Simulation summary

Calculations on the point defect W_i in Al5W [P6_322] with r2SCAN meta-GGA (remark: this method missed its lab check on diffusion in compounds; its lowest form is W on Al's site plus Al interstitial; a lower path may exist; may depend on the cell's size) yield an ETS for migration along [001], with the unreconstructed defect as the energy zero of 0.48 eV. Calculations on an O atom (bonded to 4 In at 2.15 to 2.42 Å) in amorphous In-Ga-Zn-O (In:Ga:Zn = 10:1:1) (quenched sample no. 1, free of defects) with LAK on r2SCAN geometries (remark: such values missed their lab check; a learned potential made the glass) yield a ¹⁷O C_Q of -3.17 MHz.